Computed values

Calculations on the gas-phase reaction Ru(C2H5)Cp(CO)2 + Si(OH)4 → Ru(OSi(OH)3)(C2H5)(CO)2 + CpH (second reactant: a molecular model of a silanol, in a model with no Si-H; surface modeled: silica) with transition-state theory with Eckart tunneling on PBE0-D3(BJ)//ωB97X-D3(BJ) (remark: not checked against measurements; another of the model's groups binds in the highest saddle, which may lie too low; part of the path wasn't followed, so the barrier may be higher) yield a log10 of the rate constant in cm³ molecule⁻¹ s⁻¹ (100 °C, high-pressure limit) of -32.2, a log10 of the rate constant in cm³ molecule⁻¹ s⁻¹ (200 °C, high-pressure limit) of -28.9, a log10 of the rate constant in cm³ molecule⁻¹ s⁻¹ (300 °C, high-pressure limit) of -26.7 and a log10 of the rate constant in cm³ molecule⁻¹ s⁻¹ (400 °C, high-pressure limit) of -25.2.
Calculations on the gas-phase reaction HF + Si(OSiH3)3 → H + SiF(OSiH3)3 (second reactant: a molecular model of an E′ centre, which is a threefold Si with an unpaired electron; surface modeled: silica) with transition-state theory with Eckart tunneling on r²SCAN-D4//ωB97X-D3(BJ) (remark: not checked against measurements) yield a log10 of the rate constant in cm³ molecule⁻¹ s⁻¹ (100 °C, high-pressure limit) of -19.4, a log10 of the rate constant in cm³ molecule⁻¹ s⁻¹ (200 °C, high-pressure limit) of -18.1, a log10 of the rate constant in cm³ molecule⁻¹ s⁻¹ (300 °C, high-pressure limit) of -17.3 and a log10 of the rate constant in cm³ molecule⁻¹ s⁻¹ (400 °C, high-pressure limit) of -16.6.
Calculations on the gas-phase oxidative addition of H₂O to PtCl₂(CO) to form PtH(OH)Cl₂(CO) with transition-state theory with Eckart tunneling on r²SCAN-D4//ωB97X-D3(BJ) (remark: the same calculation in ωB97M-V missed its lab check on rates; may be far slower at low pressure; the pair may be trapped as a complex) yield a log10 of the rate constant in cm³ molecule⁻¹ s⁻¹ (100 °C, high-pressure limit) of -22.1, a log10 of the rate constant in cm³ molecule⁻¹ s⁻¹ (200 °C, high-pressure limit) of -20.3, a log10 of the rate constant in cm³ molecule⁻¹ s⁻¹ (300 °C, high-pressure limit) of -19.0 and a log10 of the rate constant in cm³ molecule⁻¹ s⁻¹ (400 °C, high-pressure limit) of -18.1.
Calculations on the silylation channel of the gas-phase SnCl₂ + Si₂H₆ reaction leading to Sn(SiH₃)Cl + SiH₃Cl with transition-state theory with Eckart tunneling on r²SCAN-D4//ωB97X-D3(BJ) (remark: not checked against measurements) yield a log10 of the rate constant in cm³ molecule⁻¹ s⁻¹ (100 °C, high-pressure limit) of -29.9, a log10 of the rate constant in cm³ molecule⁻¹ s⁻¹ (200 °C, high-pressure limit) of -26.7, a log10 of the rate constant in cm³ molecule⁻¹ s⁻¹ (300 °C, high-pressure limit) of -24.5 and a log10 of the rate constant in cm³ molecule⁻¹ s⁻¹ (400 °C, high-pressure limit) of -23.0.
With transition-state theory with Eckart tunneling on ωB97M-V//ωB97X-D3(BJ), we obtain for the silylation channel of the gas-phase MoO₂Cl₂ + SiHCl₃ reaction leading to MoO₂(SiCl₃)Cl + HCl (remark: not checked against measurements) a log10 of the rate constant in cm³ molecule⁻¹ s⁻¹ (100 °C, high-pressure limit) of -39.8, a log10 of the rate constant in cm³ molecule⁻¹ s⁻¹ (200 °C, high-pressure limit) of -34.4, a log10 of the rate constant in cm³ molecule⁻¹ s⁻¹ (300 °C, high-pressure limit) of -30.9 and a log10 of the rate constant in cm³ molecule⁻¹ s⁻¹ (400 °C, high-pressure limit) of -28.4.
Calculations on the gas-phase oxidative addition of H₂O to IrH(CO)₃ to form IrH₂(OH)(CO)₃ with transition-state theory with Eckart tunneling on PW6B95-D3(BJ)//ωB97X-D3(BJ) (remark: the same calculation in ωB97M-V missed its lab check on rates; may be far slower at low pressure) yield a log10 of the rate constant in cm³ molecule⁻¹ s⁻¹ (100 °C, high-pressure limit) of -33.8, a log10 of the rate constant in cm³ molecule⁻¹ s⁻¹ (200 °C, high-pressure limit) of -29.6, a log10 of the rate constant in cm³ molecule⁻¹ s⁻¹ (300 °C, high-pressure limit) of -26.7 and a log10 of the rate constant in cm³ molecule⁻¹ s⁻¹ (400 °C, high-pressure limit) of -24.7.
Calculations on gas-phase ligand exchange between MoOF₄ and AlH(CH₃)₂ to form MoH(O)F₃ and Al(CH₃)₂F with transition-state theory with Eckart tunneling on CCSD(T)//ωB97X-D3(BJ) (ωB97X-V for some structures) (remark: not checked against measurements; in ωB97M-V at 300 °C it's limited by collisions, so only an upper bound; overstated, as the saddle lies below the reactants; its basis overbinds saddles with such heavy atoms, so the barrier is probably too low) yield a log10 of the rate constant in cm³ molecule⁻¹ s⁻¹ (100 °C, high-pressure limit) of -9.5, a log10 of the rate constant in cm³ molecule⁻¹ s⁻¹ (200 °C, high-pressure limit) of -9.4, a log10 of the rate constant in cm³ molecule⁻¹ s⁻¹ (300 °C, high-pressure limit) of -9.4 and a log10 of the rate constant in cm³ molecule⁻¹ s⁻¹ (400 °C, high-pressure limit) of -9.4.
With transition-state theory with Eckart tunneling on PW6B95-D3(BJ)//ωB97X-D3(BJ), we obtain for the gas-phase protolysis B(CH3)3 + HCl → BCl(CH3)2 + CH4 (remark: the same calculation in ωB97M-V missed its lab check on rates) a log10 of the rate constant in cm³ molecule⁻¹ s⁻¹ (100 °C, high-pressure limit) of -24.1, a log10 of the rate constant in cm³ molecule⁻¹ s⁻¹ (200 °C, high-pressure limit) of -21.8, a log10 of the rate constant in cm³ molecule⁻¹ s⁻¹ (300 °C, high-pressure limit) of -20.3 and a log10 of the rate constant in cm³ molecule⁻¹ s⁻¹ (400 °C, high-pressure limit) of -19.1.